Computed values

Task: estimate the RPBE result for alpha-niobium subcarbide (Pnma).
Answer: hydrogen adsorption energy calculated with the RPBE functional -1.07 eV

Task: estimate the RPBE result for the (201) surface of Mg2Pd5Tl (Pbam).
Answer: hydrogen adsorption energy calculated with the RPBE functional -0.47 eV

Q: What does RPBE give for the (10-10) surface of Ti3GeN2 (P63/mmc)?
A: The hydrogen adsorption energy calculated with the RPBE functional is 0.125 eV.

Task: estimate the RPBE result for NTa<sub>2</sub>Zr(001) (P4/nmm).
Answer: hydrogen adsorption energy calculated with the RPBE functional 0.29 eV, nitrogen adsorption energy calculated with the RPBE functional 0.94 eV and ΔE_H* − ΔE_N* (RPBE) -0.656 eV

Task: estimate the RPBE result for Fe<sub>6</sub>Ge<sub>5</sub>Li(0001) (R-3m).
Answer: hydrogen adsorption energy calculated with the RPBE functional -0.71 eV, ΔE<sub>ads</sub>(OH) at the RPBE level -0.24 eV and relative adsorption energy E<sub>ad</sub>(H) − E<sub>ad</sub>(OH) at the RPBE level -0.47 eV

Q: What does RPBE give for α-zirconium(0001) (slab: large)?
A: The hydrogen adsorption energy calculated with the RPBE functional is -0.97 eV, the chlorine adsorption energy calculated with the RPBE functional is -2.48 eV and the ΔE_H* − ΔE_Cl* (RPBE) is 1.52 eV.

Task: estimate the RPBE result for MAX-phase CGaTi<sub>2</sub>(0001).
Answer: hydrogen adsorption energy calculated with the RPBE functional -1.29 eV

Q: What does RPBE give for Hf<sub>4</sub>LaN<sub>6</sub>(10-1) (C2/m) (slab: large)?
A: The hydrogen adsorption energy calculated with the RPBE functional is -0.236 eV.

Q: What does RPBE give for the (010) surface of CoPd2Te2 (Ibam)?
A: The hydrogen adsorption energy calculated with the RPBE functional is 0.43 eV, the sulfur adsorption energy calculated with the RPBE functional is 1.061 eV and the ΔE_H* − ΔE_S* (RPBE) is -0.63 eV.

Task: estimate the RPBE result for vanadium(IV) telluride(001) (C2/m).
Answer: hydrogen adsorption energy calculated with the RPBE functional 0.56 eV, chlorine adsorption energy calculated with the RPBE functional 0.36 eV and ΔE_H* − ΔE_Cl* (RPBE) 0.19 eV

Task: estimate the RPBE result for B<sub>3</sub>FeTa(131) (Cmcm).
Answer: hydrogen adsorption energy calculated with the RPBE functional -0.33 eV, ΔE<sub>ads</sub>(OH) at the RPBE level -0.50 eV and relative adsorption energy E<sub>ad</sub>(H) − E<sub>ad</sub>(OH) at the RPBE level 0.17 eV

Q: What does RPBE give for Fe<sub>3</sub>Mo<sub>2</sub>Si(11-20) (P6<sub>3</sub>/mmc)?
A: The hydrogen adsorption energy calculated with the RPBE functional is -0.62 eV.

Q: What does RPBE give for Ba<sub>2</sub>Rh<sub>3</sub>(0001) (P-3m1) (slab: large)?
A: The hydrogen adsorption energy calculated with the RPBE functional is -0.188 eV.

Task: estimate the RPBE result for Mo<sub>3</sub>N<sub>4</sub>Ta<sub>3</sub>(001) (P4mm).
Answer: hydrogen adsorption energy calculated with the RPBE functional -0.136 eV

Task: estimate the RPBE result for Cu<sub>2</sub>Li<sub>3</sub>O<sub>4</sub>(201) (C2/m) (remark: relaxed again to a volume 22% larger than its try's).
Answer: hydrogen adsorption energy calculated with the RPBE functional -0.83 eV, ΔE<sub>ads</sub>(CH<sub>3</sub>) at the RPBE level 0.58 eV and relative adsorption energy E<sub>ad</sub>(H) − E<sub>ad</sub>(CH<sub>3</sub>) at the RPBE level -1.41 eV

Q: What does RPBE give for Ag<sub>4</sub>Se<sub>5</sub>Sn (P2<sub>1</sub>/c) (remark: relaxed again to an a axis 12% longer than its try's)?
A: The hydrogen adsorption energy calculated with the RPBE functional is -0.22 eV.